Formula & Case & Functional & Remark & Thermodynamic charge-state transition energy (-1/-2) measured from the valence band top of 4H-SiC [eV] & Thermodynamic charge-state transition energy (-2/-3) measured from the valence band top of 4H-SiC [eV] \\
\hline
Si vacancy with N in place of C beside it near the interface of nitrided SiO2 on the polar faces of 4H-SiC & 3.2 Å into the 4H-SiC from interface 1, the Si face, (0001), of 4H-SiC against nitrided SiO2 & TASK & one site in one model; the same calculation in HSE06 missed its lab check & 1.68 & 2.41 \\